First-principles data

* hydroxylated (-111) surface of monoclinic ZrO2, with 4.5 bridging OH groups per nm², bis(ethylcyclopentadienyl)ruthenium adsorbed on a full inhibitor layer of bis(dimethylamino)dimethylsilane (bound by SiMe2(NMe2)2 + H* → SiC4H12N* + C2H7N; 2.3 per nm²), less one molecule per cell,, surface cell area 1.33 nm²: transition-state theory on ωB97M-V//r2SCAN+rVV10 (remark: not checked against measurements; with estimated vibrations) Arrhenius activation energy of molecular desorption (250 °C) 1.23 eV, log10 of the rate constant of molecular desorption in s⁻¹ (150 °C) 3.6, log10 of the rate constant of molecular desorption in s⁻¹ (250 °C) 6.4, log10 of the rate constant of molecular desorption in s⁻¹ (350 °C) 8.3
* fluorinated wurtzite ZnO(10-10) with 11.9 F/nm², reaction Zn* + 2 F* + H2O(g) → Zn vacancy + ZnF(OH)(g) + HF(g) at a top Zn atom (originally bonded to 4 F and 1 O), 1.34 nm² supercell: rev-vdW-DF2//r2SCAN+rVV10 (remark: r2SCAN+rVV10 missed its lab check on which materials etch; the surface is metastable, as it has a lower form) overall reaction energy per atom removed 2.47 eV
* SiClF3 adsorbed on Si/Ti-terminated C54-TiSi2(131) (axes a < b < c): optB88-vdW//rev-vdW-DF2 (remark: the same calculation in rev-vdW-DF2 missed its lab check) adsorption energy (negative if bound) -0.69 eV, formation energy (against HF(g), SiH4(g), HCl(g) and H2(g)) -5.51 eV
* amorphous InGaZnO4 surface at a coverage of 6.9 OH per nm², C atom (bonded to H and 2 C; one of 4 alike) of intact adsorbed InCp, at a coverage of 0.86/nm²: HSE06 ΔSCF on r2SCAN+rVV10 geometries (remark: not checked against measurements; one small patch, and a learned potential made the glass; the surface is metastable, as it has a lower form; partly dissociated, with a bond stretched by over 18%) core-level C 1s binding-energy shift (relative to C bonded to H, 2 C and In in gaseous InCp) -1.27 eV
* single Zr adatom on freestanding graphene with a trivacancy (V3), as adsorbed: r2SCAN+rVV10 Bader charge of Zr 2.08 e, Hirshfeld moment of Zr 0.00 μB, net spin moment 0 μB, shortest Zr-C distance 2.10 Å
* one K atom on defect-free freestanding single-layer 1T-PtS2: r2SCAN+rVV10 (remark: this method missed its lab check) binding energy (at its deepest site, against the free atom, positive if bound) 2.25 eV, energy relative to the free atom (at the transition state for passing through) 4.21 eV, energy relative to bulk K (at its deepest site) -1.33 eV, energy relative to bulk K (at the transition state for passing through) 5.14 eV
* rutile tin dioxide (P4_2/mnm), Li_Sn, BTE-RTA, T = 300 K, q = -3, n_def = 1e20 cm⁻³, carrier-phonon scattering not included: r2SCAN + T-matrix and Boltzmann transport (remark: this method missed its lab check on dopants that give free carriers; the defect's scattering is probably a little low) phonon frequency (below which 50% of the heat is carried) 2.3 THz, phonon mean free path (below which 50% of the heat is carried) 79 nm
* bare TiN(100), MoF6 adsorbed on a full inhibitor layer of ethanol (bound by EtOH → C2H5O* + ½ H2; 6.7 per nm²), less one molecule per cell,, 1.78 nm² cell: rev-vdW-DF2//r2SCAN+rVV10 (remark: not checked against measurements) molecular adsorption energy (negative if bound) -3.24 eV
* wurtzite AlN co-doped with Be (4.17% of cation sites) and Si (4.17% of cation sites), fully relaxed, single Al44Be2Si2N48 SQS: LDA longitudinal sound speed along c at open circuit 11.00 km/s
* elementary step SiH4* + Br* ⟶ SiH3* + HBr* on Br-precovered Mo(110) at 6.2 Br per nm², supercell area of 1.12 nm²: r2SCAN+rVV10//rev-vdW-DF2 (remark: the same calculation in rev-vdW-DF2 missed its lab check on clean surfaces' barriers; an adsorbed state may be short-lived; it may split as it lands; the barrier may be too high, as the path starts above the reactants' lowest state; only an estimate, as no saddle converged; further bonds break past the saddle) activation barrier from the separately adsorbed reactants 2.32 eV
* gas-phase dissociative electron attachment e⁻ + ZnMe(OEt) → ZnMe + OEt⁻: PBE0-D3(BJ)//ωB97X-D3(BJ) (remark: not checked against measurements) thermochemical threshold energy at 0 K 2.03 eV
* gaseous TiF3(NH3), name: amminetrifluorotitanium: ωB97M-V//ωB97X-D3(BJ) (remark: not checked against measurements; a ground state's spin is unsure; spin-contaminated) adiabatic electron affinity (the anion is in loosely held pieces) 0.27 eV, anion vertical detachment energy (the anion is in loosely held pieces) 1.53 eV
* one Ni atom on free-standing graphene with a six-atom hole (one ring): r2SCAN+rVV10 (remark: this method missed its lab check) binding energy (at its deepest site, against the free atom, positive if bound) 6.06 eV, energy relative to bulk Ni (at its deepest site) -1.21 eV, energy relative to an adatom on the pristine sheet (at its deepest site) -4.87 eV
* gas-phase dissociation NHSiMe3 → (CH3)3SiN + H, parent molecule: trimethylsilylaminyl radical: PBE0-D3(BJ)//ωB97X-D3(BJ) (remark: not checked against measurements) bond dissociation energy at 0 K 4.01 eV
* wurtzite AlN (P63mc), C on Al's site, charge -1, C relaxed off the site, no free-carrier scattering, 1e20 defects/cm³, averaged over directions: PBEsol (partly with r2SCAN force constants) + T-matrix and Boltzmann transport (remark: the same calculation in r2SCAN missed its lab check on dopants that give free carriers; the defect's scattering is probably a little low) lattice thermal conductivity at 300 K (free paths limited by boundaries to 20 nm) 26.3 W/(m K), lattice thermal conductivity at 300 K (free paths limited by boundaries to 100 nm) 53.9 W/(m K), lattice thermal conductivity at 300 K (free paths limited by boundaries to 1000 nm) 98.7 W/(m K)
* platinum digermanide (PtGe2) (Pnnm), r2SCAN-optimized geometry with lattice parameters c < a < b: LAK + Boltzmann transport with a constant mean free path (remark: not checked against measurements) transverse orbital magnetoresistance Δρ/ρ (averaged over three axes, with field times mean free path at 100 T nm) 1.8 %, transverse orbital magnetoresistance Δρ/ρ (averaged over three axes, with field times mean free path at 1000 T nm) 56 %, longitudinal orbital magnetoresistance Δρ/ρ (averaged over three axes, with field times mean free path at 100 T nm) 0.65 %, longitudinal orbital magnetoresistance Δρ/ρ (averaged over three axes, with field times mean free path at 1000 T nm) 16 %
* dissociation step *CH3CHCH2N(CH3)CH3 → *CH3CHCH2 + *N(CH3)2 on the Al-terminated (001) facet of theta-phase CuAl2: r2SCAN+rVV10//rev-vdW-DF2 (remark: not checked against measurements) reaction energy (each species adsorbed separately) -0.60 eV
* bixbyite indium(III) oxide (Ia-3), O_i, most stable geometry for each charge state: HSE06 (remark: not checked against measurements) relaxation volume (charge +2, Fermi level at the valence band top) 11.5 Å³, relaxation volume (charge +2, Fermi level at the conduction band bottom) 23.4 Å³, slope of the formation energy with tensile biaxial strain in the (001) plane (charge +2, Fermi level at the valence band top, minimum over orientations) -201 meV/%, slope of the formation energy with tensile biaxial strain in the (001) plane (charge +2, Fermi level at the valence band top, maximum over orientations) -50 meV/%, slope of the formation energy with tensile strain under uniaxial stress along [110] (charge +2, Fermi level at the valence band top, minimum over orientations) -80 meV/%, slope of the formation energy with tensile strain under uniaxial stress along [110] (charge +2, Fermi level at the valence band top, maximum over orientations) 7 meV/%
* anion dissociation (SiH3(OAc)⁻ → SiH2(OAc) + H⁻, gas phase): ωB97M-V//ωB97X-D3(BJ) (remark: not checked against measurements; the ion is at best metastable) dissociation energy at 0 K 2.67 eV
* gas-phase reaction Fe(dmae)2 → Fe(dmae) + dmae, dmae: 2-dimethylaminoethoxo: a collision-limit estimate on PBE0-D3(BJ) (remark: not checked against measurements; the functionals disagree widely; a ground state's spin is unsure) log10 of an upper bound on the high-pressure rate constant in s⁻¹ (200 °C) -26.3, log10 of an upper bound on the high-pressure rate constant in s⁻¹ (300 °C) -18.0, log10 of an upper bound on the high-pressure rate constant in s⁻¹ (400 °C) -12.2
* HfO2/SiO2 (IL)/Si(110), O atom (bonded to 2 Si at 1.61 to 1.62 Å with an angle of 120°; 2.4 Å into the amorphous SiO2 from the Si/SiO2 interface at the channel's upper face) in a stack: HSE06 (remark: one small model of the interface) intrinsic-atomic-orbital (IAO) charge of O (ground state) -0.92 e
* adsorbate-free InP(110), reaction CBr4(g) → CBr3* + Br* (dissociative adsorption; CBr3 goes to the P atom and Br to the In atom) at two top atoms that surface each other across a trough (bare In and bare P), 1.47 nm² supercell: r2SCAN+rVV10 (remark: other bonds change too) zero-point correction to the reaction energy (from the separated reactants to the product) 0.00 eV
* hexagonal La2O3 (P-3m1), vanadium (V, which isn't a vacancy) on La's site: HSE06 distance from the V atom to its nearest neighbour, O (charge +2) 1.70 Å, displacement of the V atom from the lattice site (charge +2) 0.81 Å, distance from the V atom to its nearest neighbour, O (charge +1) 1.75 Å, displacement of the V atom from the lattice site (charge +1) 0.75 Å, distance from the V atom to its nearest neighbour, O (charge 0) 1.90 Å, displacement of the V atom from the lattice site (charge 0) 0.68 Å
* silicon (Si), Cd_Si, most stable geometry for each charge state: DD-r2SCAN transition level above valence band (-1/-2) 0.81 eV, pressure coefficient of the transition level's height above the valence band (-1/-2) -2 meV/GPa, pressure coefficient of the transition level's depth below the conduction band (-1/-2) -15 meV/GPa [expt.: Si (Fd-3m): defect level above the valence band = 0.55 eV (for Cd, double acceptor, (0/-), substitutional)]
* product complex of the vapor-phase ligand redistribution SnCl4 + Al(C2H5)3 → Sn(C2H5)Cl3 + Al(C2H5)2Cl, in the singlet electronic state: r2SCAN-D4//ωB97X-D3(BJ) (remark: not checked against measurements) enthalpy at 298 K relative to the separated reactants -176.0 kJ/mol
* P impurity at the Mo(110)/bcc-Ta(110) coincidence-site-lattice interface, substituting on the most open Mo site, one solute atom per 0.63 nm², matched at 9:8 surface cells, rotated by 19.5°, Ta strained by 1.1% and 1.1%: r2SCAN (remark: not checked against measurements; an idealized interface, with no sites tried inside the Ta; an atom of the conductor has entered the other material) segregation energy from a substitutional site in bulk Mo (negative if bound) -1.98 eV
* SiI4 adsorbed on Si-terminated tetragonal MoSi2(112) precovered with 7.3 Si per nm², 1.24 nm² cell: rev-vdW-DF2 (remark: this method missed its lab check on clean surfaces; an adsorbate has partly split; an adsorbed state may be short-lived; the search may have missed a lower arrangement of the layer; it binds differently on the clean surface) change in adsorption energy from the clean surface (positive if weaker) 1.18 eV
* Li2AgIn (F-43m): r2SCAN (remark: not checked against measurements) electron-phonon coupling constant λ 0.408, transport electron-phonon coupling constant λ_tr 0.400, logarithmic average phonon energy ω_log 12.1 meV
* step in which adsorbed CH2C and adsorbed O react to give adsorbed CHC and adsorbed OH on Ni(111): harmonic transition-state theory on r2SCAN+rVV10//rev-vdW-DF2 (remark: the same calculation in rev-vdW-DF2 missed its lab check on barriers) log10 of the forward rate constant in s⁻¹ (200 °C, per site at unit coverages) 1.1, log10 of the forward rate constant in s⁻¹ (300 °C, per site at unit coverages) 3.3, log10 of the forward rate constant in s⁻¹ (400 °C, per site at unit coverages) 4.8, log10 of the backward rate constant in s⁻¹ (300 °C, per site at unit coverages) 2.2
* the gas-phase reaction Zn(C2H5)Cl → ZnCl + C2H5: rev-vdW-DF2//PBE0-D3(BJ) (remark: not checked against measurements) reaction enthalpy at 298 K 275.9 kJ/mol
* gas-phase reaction cyclo[C(CH2CH3)(SiH3)CHCHCHCH] → cyclo[CH(CH2CH3)CHCHCHCH] + SiH2: RPBE//PBE0-D3(BJ) (remark: not checked against measurements) reaction enthalpy at 298 K 213.7 kJ/mol
* reorganized form of the bare monoclinic HfO2 (001) facet after HF adsorption to a coverage of 0.9 nm⁻², 1.05 nm² supercell: HSE06//r2SCAN+rVV10 shift of the vacuum level from the unmodified surface (against the potential deep in the slab) 0.03 eV